Simulation summary

compound  space group  system  theory  remark  result
zinc-blende SiGe  -  C(i) center, an ordered alloy, charge +1, spin 1/2, about C2v symmetry, nucleus: Si with 1 C at 1.84 Å and 3 Ge at 2.38 to 2.52 Å, 1.84 Å from the atom with the most spin, mean of 2 alike  hybrid DFT (HSE06)  sensitive to the k-mesh  Voronoi spin population of the atom 0.009 electrons; s-projected spin magnetization within the atom's PAW sphere -0.004 electrons; spin-up minus spin-down p occupation in the atom's PAW sphere -0.012 electrons; d-orbital spin population in the atom's PAW sphere 0.012 electrons
bare Ru(0001)  -  O atom (in C4O4W; bonded to C; one of 2 alike) of the adsorbed product of the step W(CO)5* → W(CO)4* + CO* (earlier: W(CO)6 dissociates at its bond to CO), coverage 0.99 per nm²  r2SCAN on r2SCAN+rVV10 geometries  the product may have lower forms  O Bader charge (ground state) -1.11 e; initial-state ΔBE(O 1s) range across like atoms (max − min) 0.13 eV
tetragonal pentamolybdenum trisilicide  I4/mcm  0.2 at.% excess Mo  PBEsol + transition-state theory with r2SCAN vibrations  the same calculation in r2SCAN missed its lab check on diffusion in compounds; a lower path may exist  activation energy for net-transport (non-tracer) diffusion of whole formula units along the c axis at 300 °C 3.71 eV; common logarithm of the c-axis net-transport diffusivity (not the tracer value) of whole formula units in cm²/s at 100 °C -50.0; common logarithm of the c-axis net-transport diffusivity (not the tracer value) of whole formula units in cm²/s at 300 °C -32.5; common logarithm of the c-axis net-transport diffusivity (not the tracer value) of whole formula units in cm²/s at 400 °C -27.7
polar orthorhombic (Pca21) ZrO2 with Ba on 3.12% of the cation sites and compensating vacancies on 1.56% of the O sites  -  (001) film at +2% biaxial strain, one quasi-random Zr31BaO63 cell  DFT (LDA)  not checked against measurements  a lattice parameter 5.337 Å; unit-cell parameter b 5.117 Å; unit-cell parameter c 4.991 Å
dissociation of CH3F into CH2F and H in the gas phase  -  -  r2SCAN-D4//ωB97X-D3(BJ)  not checked against measurements  bond dissociation energy (BDE) at 0 K 4.06 eV
reactant complex of the gas-phase reaction Si(CH3)3(N(CH3)2) + HOSiH2OSiH2OH → Si(CH3)3(OSiH2OSiH2OH) + HN(CH3)2  -  singlet; path: proton relay through the neighboring OH; second reactant: a molecular model of a pair of neighbouring silanols; surface modeled: silica  PW6B95-D3(BJ)//ωB97X-D3(BJ)  not checked against measurements  enthalpy minus the summed enthalpies of the isolated reactants, all at 298 K -45.7 kJ mol⁻¹
LaIrSi3  I4mm  r2SCAN structure  LAK + Boltzmann transport with a constant mean free path  not checked against measurements  [ρ(B) − ρ(0)]/ρ(0) (orbital, B ⊥ J, mean of three axes, Bλ = 100 T nm) 0.79 %; [ρ(B) − ρ(0)]/ρ(0) (orbital, B ⊥ J, mean of three axes, Bλ = 1000 T nm) 30 %; relative resistivity change from orbital motion in a longitudinal magnetic field, averaged over three axes at Bℓ = 100 T nm 0.33 %; relative resistivity change from orbital motion in a longitudinal magnetic field, averaged over three axes at Bℓ = 1000 T nm 11 %
wurtzite ZnO  P63mc  Ag on Zn's site, charge 0, spin 1/2, about C3v symmetry, nucleus: O with 4 Zn at 1.98 to 2.00 Å, 3.17 Å from the atom with the most spin  DD-PBE0 on HSE06 geometries  -  isotropic hyperfine parameter a for ¹⁷O -4.43 MHz; oxygen-17 anisotropic hyperfine constant b, defined by A∥ = a + 2b -0.92 MHz; ¹⁷O NQCC 0.05 MHz; Voronoi spin population of the atom 0.006 electrons
NiAl(110) (clean surface)  -  Si atom (bonded to 2 H and 2 N, and to 2 Ni of the surface) of intact adsorbed SiH2(NMe2)2, coverage 1.08 per nm²  PBEsol ΔSCF on r2SCAN+rVV10 geometries  not checked against measurements  core-level Si 2p3/2 binding-energy shift (relative to Si bonded to 2 H and 2 N in gaseous SiH2(NMe2)2, after adding the adsorbate-free surface's work function) -0.53 eV
clean (110) surface of tungsten  -  surface W atom (bonded to 10 W, and to Mo of the adsorbate; level with the adsorbate-free surface's top heavy atom; one of 2 alike) beside reacted MoCl5 (split into Cl2Mo (on W) and 3 × Cl (on W)), coverage 0.88 per nm²  r2SCAN+rVV10  other products may be lower  shortest W-W bond distance 2.69 Å; length of the longest tungsten–tungsten bond 3.17 Å; r(W_surf–Mo_ads) 2.50 Å
monoclinic hafnium oxide  P21/c  S(O) center, on the O site with 3 Hf neighbours at a mean 2.08 Å, net spin 0 μB at charge +2 and 1 μB at charge +1  DFT (r2SCAN)  it has rearranged away from the named sites; one charge is never the lowest (negative U); from an extrapolated curve; such barriers missed their lab check, and real ones can be far lower  classical e⁻ capture barrier (CCD curve crossing, q_initial = +2) 0.15 eV
N on O's site in amorphous In-Ga oxide (In:Ga = 1:2)  -  at an O site originally bonded to Ga at 1.84 Å, Ga at 1.88 Å, In at 2.17 Å  hybrid DFT (HSE06)  a learned potential made the glass; not checked against measurements, and a related check on crystals missed; the RPA puts such levels lower in energy; one site in one model; includes a lasting rearrangement of the glass  charge-state transition level (-/+) under the CBM 0.85 eV